Computed values

LiICl2 (#194) (1 GPa) was studied in rSCAN, where its cell volume per atom equals 25.9 Å3/atom.
Within r²SCAN+rVV10, C4H15B11Br6Si (#2) is found to have an electron effective mass m* of 0.99 m₀.